Computed values

Q: What does HSE06 give for a F substitutional on S in 2H-MoS₂?
A: The r_min(F–Mo), charge state q = 0 is 2.14 Å, the off-centre displacement of the F atom at charge 0 is 0.35 Å, the r_min(F–Mo), charge state q = -1 is 2.13 Å and the off-centre displacement of the F atom at charge -1 is 0.48 Å.